Computed values

elementary step Al(C₂H₅)₃* + RuCl₄* → Al(C₂H₅)₃Cl* + RuCl₃* on Al/Ru-terminated RuAl(110) by optB88-vdW//rev-vdW-DF2 (remark: this method puts whole depositions too far uphill; a bond is so stretched that an adsorbate may be little more than its pieces) -> energy change of the surface reaction, each species adsorbed on its own 1.22 eV
the reaction Rh(CH2CHCH2)(CO)2* → Rh(CH2CHCH2)(CO)* + CO* on Al/Rh-terminated RhAl(110) precovered with 2.0 CH2CHCH2 per nm², 1.01 nm² cell by harmonic transition-state theory on rev-vdW-DF2 (remark: this method missed its lab check on clean surfaces' barriers; may be too fast, as any rise to the separated fragments isn't counted) -> lg(k_fwd/s⁻¹) at 200 °C 9.9, lg(k_fwd/s⁻¹) at 300 °C 10.5, lg(k_fwd/s⁻¹) at 400 °C 11.0, log10 of the reactive sticking coefficient at 300 °C, neglecting site blocking by the layer 0.0
SiCl₄* → SiCl₃* + Cl* on I-precovered, Si-terminated Mo₃Si(110) (5.9 I/nm²), periodic surface cell of 1.35 square nanometres by optB88-vdW//rev-vdW-DF2 (remark: the same calculation in rev-vdW-DF2 missed its lab check on clean surfaces' barriers; the layer rearranges into a higher form than its reference, and a lower one may exist; DFT didn't follow the whole path; the clean surface's value is doubtful) -> ΔΔE_TS (covered − clean, each vs. gas phase) 2.48 eV
gas-phase protolysis Ir(acac)(CO)2 + (CH3)3CNH2 → Ir((CH3)3CNH)(CO)2 + Hacac, Hacac: acetylacetone (enol), acac: acetylacetonate by ωB97M-V//ωB97X-D3(BJ) (remark: this method missed its lab check on transition metals' reaction enthalpies) -> 298 K reaction enthalpy 128.9 kJ/mol, reaction Gibbs free energy (T = 100 °C, p = 1 bar) 120.9 kJ/mol, reaction Gibbs free energy (T = 200 °C, p = 1 bar) 119.2 kJ/mol, reaction Gibbs free energy (T = 300 °C, p = 1 bar) 117.6 kJ/mol, reaction Gibbs free energy (T = 400 °C, p = 1 bar) 116.0 kJ/mol
bimolecular gas-phase exchange WHCl₄ + BH₃ → WH₂Cl₃ + BH₂Cl by ωB97X-D3(BJ) -> reacting W-Cl bond length in reactant 1 2.25 Å, Mayer bond order in reactant 1 of the W–Cl bond involved in the reaction 1.18, Hirshfeld charge q_W in reactant 1 0.49 e, second reactant's reacting B–H bond length 1.20 Å, second-reactant Mayer bond order for the B–H bond that undergoes reaction 0.98, charge on the boron centre in the second reactant by Hirshfeld partitioning 0.18 e
3C-SiC (F4̄3m), complex formed by H at an interstitial site and a Si-site vacancy (Hᵢ–V_{Si}), global-minimum configuration found for each charge state by DFT-HSE06 (remark: the spin is unsure; not checked against measurements) -> defect relaxation volume in charge state -1 at EF = E_VBM 3.1 Å³, ΔV_rel (q = -1, EF = EC) 3.5 Å³, dΔE_f/dε for (001) in-plane biaxial strain (positive in tension), q = -1, εF = 0 at the VBM -59 meV/%, minimum ∂E_form/∂ε over orientations, uniaxial tension along [110] with lateral relaxation, charge state -1, Fermi level at Ev -44 meV/%, maximum strain derivative of the defect formation energy over orientations, uniaxial tension along [110], charge state -1, Fermi level at the VBM -19 meV/%
O/Si₀.₅Ge₀.₅(100)-p(2×2) (buckled dimers) at 0.8 O nm⁻², from the clean surface, in-plane supercell area: 1.23 nm2 by r2SCAN+rVV10 (remark: a rebuilt layer, which a real surface needn't reach; one random arrangement of the alloy; this method missed its lab check on level shifts) -> highest occupied energy level in the top half of the slab with respect to vacuum -5.30 eV, conduction band minimum of the slab's upper half relative to vacuum -4.62 eV
the reaction H2O* → OH* + H* on Rh(111) precovered with 1.3 hfac per nm², 1.57 nm² cell, hfac: hexafluoroacetylacetonate by harmonic transition-state theory on rev-vdW-DF2 (remark: this method missed its lab check on clean surfaces' barriers) -> lg(k_fwd/s⁻¹) at 200 °C 1.7, lg(k_fwd/s⁻¹) at 300 °C 3.8, lg(k_fwd/s⁻¹) at 400 °C 5.2, log10(k_rev/s⁻¹) at 300 °C, per site at unit coverages 6.2
MoP (molybdenum phosphide) (P6̄m2), migration of the Cr interstitial by optB86b-vdW on r2SCAN geometries -> magnetic moment of Cr at the transition state 0.3 Bohr magnetons
N dopant at the O site of amorphous In-Zn-O with cation ratio In:Zn = 1:2, replacing O at a site with unrelaxed neighbours Zn at 1.94 Å, In at 2.17 Å, In at 2.17 Å, Zn at 2.32 Å, Fermi level set at the CBM, relative to ½N₂ and ½O₂ reservoirs by DD-PBE0 (remark: a learned potential made the glass; not checked against measurements, and a related check on crystals missed; a single hole may be bound too weakly; one site in one model) -> E_form, charge state 0 4.68 eV
IrAl3 (P63/mmc), Na3As-type structure, in shear on (01-10) along [2-1-10], other stresses relaxed by DFT-r2SCAN (remark: not checked against measurements; the crystal gives way abruptly) -> γ_eng at τ_peak 21.9 %
aqueous Ge(OH)₃-OSiH₃ + H₃PO₄ reaction (Ge–O cleavage, SiGe oxide cluster model), associative pathway, 2 additional explicit waters, etchant concentration 1 mol/L by ωB97M-V/SMD//B3LYP-D4 (remark: this method missed its lab check; the change with temperature is unreliable) -> maximum Gibbs energy rise from the reactants or any minimum to a later transition state at 80 °C 51.4 kJ/mol, lg(k/s⁻¹) per bond from Eyring theory at 80 °C and c(etchant) = 1 mol/L 5.3, maximum Gibbs energy rise from the reactants or any minimum to a later transition state at 160 °C 68.4 kJ/mol, lg(k/s⁻¹) per bond from Eyring theory at 160 °C and c(etchant) = 1 mol/L 4.7
amorphous InGaZnO_x (In/Ga/Zn molar ratio 2/1/1), Ga atom (with a share of the trapped electrons; neighbours O at 1.85, 1.85 and 1.99 Å; nearest metal Ga at 2.41 Å; 1.76 Å from the defect) at an O vacancy with one H 2.2 Å away (charge -1; as H on metal; the missing O was bonded to 1 In and 2 Ga; the metals nearest to the vacant site are Ga at 1.0 Å, Ga at 1.8 Å, In at 2.7 Å, In at 3.0 Å and Zn at 3.4 Å) by r2SCAN ΔSCF (remark: not checked against measurements; a learned potential made the glass; metals trap two of the electrons, and in HSE06 such forms are almost never as stable as charge +1; without the cell's charged background, about 0.2 eV higher per unit of positive charge) -> Ga 2p chemical shift in binding energy, referenced to the average of all Ga sites in the defect-free film -0.55 eV
TiAlN₂ (titanium aluminum nitride) (I4₁/amd), Os atom occupying a Ti lattice site (OsTi), atomically ordered alloy by optB86b-vdW on r2SCAN geometries (remark: not checked against measurements) -> Os impurity formation energy, referenced to bulk Os and bulk Ti 5.00 eV
hydroxylated (001) face of monoclinic-phase ZrO₂ bearing 7.5 bridging OH groups per square nanometer, C atom (in C6H16HfN2; bonded to 3 H and C; C-C 1.53 Å) of the adsorbed product of the step O-H* + O-Hf(NEtMe)3* → (O)2Hf(NEtMe)2* + HNEtMe (earlier: Hf(NEtMe)4 binds at O-H and loses NEtMe as HNEtMe), surface coverage 0.93 nm⁻² by PBEsol ΔSCF on r2SCAN+rVV10 geometries (remark: its lab check passed, but had no case like this; the product may have lower forms) -> C 1s binding energy (referenced to the vacuum level of the adsorbate-free surface, calibrated to one measured line) 289.37 eV
HfZrO₄ (hafnium zirconium oxide) (Pc), complex formed by an O-site vacancy and a La atom occupying a Zr lattice site (VO–LaZr), ordered alloy, lowest-energy configuration for each charge state by DFT-r2SCAN (remark: the supercell may bias an open shell's anisotropy; not checked against measurements) -> formation energy sensitivity to equibiaxial tensile strain in the (001) plane for the defect with charge 0, ∂E_form/∂ε -131 meV/%, formation energy change per unit tensile strain under [100] uniaxial stress, defect charge 0 -40 meV/%
LaCl₃(s) (P63/m), etch reaction LaCl3(s) + CH3SH(g) → LaCl2(SCH3)(g) + HCl(g) by rev-vdW-DF2//r2SCAN+rVV10 (remark: only r2SCAN+rVV10 has a lab check's verdict) -> overall energy of reaction per atom etched 4.02 eV
W-site Be in amorphous W₅₀Si₂₀N₃₀, unweighted average over sites by RPBE on r2SCAN geometries (remark: not checked against measurements; a learned potential made the glass) -> substitution energy with bulk Be and bulk W as reference states 0.06 eV
Pt(CO)₂* → Pt(CO)* + CO* on Pt(111) by rev-vdW-DF2 (remark: this method missed its lab check) -> ETS − EIS, with the adsorbed reactant as initial state 0.16 eV
cyclo[CH2CH2CH2CH2CH2CH2CHCH] adsorbed on Al/Cu-terminated θ-CuAl2(101) by RPBE//rev-vdW-DF2 (remark: the same calculation in rev-vdW-DF2 missed its lab check) -> ΔE_ads (negative for stable adsorption) 0.11 eV, formation energy with CH₄(g) and H₂(g) as reference states 8.18 eV
Hf(NEtMe)4 adsorbed on hydroxylated wurtzite ZnO(0001), with 5.6 bridging OH per nm², intact molecule, surface coverage 0.69 nm^-2 by RPBE-D3//r2SCAN+rVV10 (remark: not checked against measurements; the slab has an unscreened polarization field; a bond of the surface opens) -> binding energy to the surface (negative if bound) -2.81 eV
an extra Si atom in amorphous TaB2, relaxed from the largest voids, mean over sites by DFT-r2SCAN (remark: a learned potential made the glass) -> q_Bader(Si) at the energy minimum 0.64 e, QTAIM atomic volume of Si at the equilibrium position 10.7 Å³, magnetic moment of Si at rest 0 Bohr magnetons, dNN of Si at its relaxed site 2.02 Å
c-Si, complex formed by O at an interstitial site and N at an interstitial site (Oᵢ–Nᵢ), total magnetization (μB): 1 for q = 0, 0 for q = -1 by HISS (remark: one charge is never the lowest (negative U); such values missed their lab check) -> photoluminescence linewidth at 0 K for recombination of a valence-band hole with the defect in charge state -1 0.17 eV
amorphous InGaZnO_x (In/Ga/Zn molar ratio 2/3/1), O atom (of a hydroxyl; neighbours In at 2.19 Å (which has 6 O), In at 2.20 Å (6 O), In at 2.32 Å (5 O); H at 1.005 Å; 1.01 Å from the defect) at interstitial H (charge +1; as a hydroxyl; nearest metals Ga at 2.6 Å, Zn at 2.6 Å, In at 2.7 Å, In at 2.7 Å and In at 2.7 Å) by r2SCAN with a full core hole (remark: such values missed their lab check; a learned potential made the glass; the structure isn't a minimum in HSE06; includes a lasting rearrangement of the glass) -> O K-edge absorption onset shift relative to the same atom without the defect 1.73 eV, centre-of-gravity shift of the O K-edge absorption spectrum with respect to the same atom in the defect-free cell 0.86 eV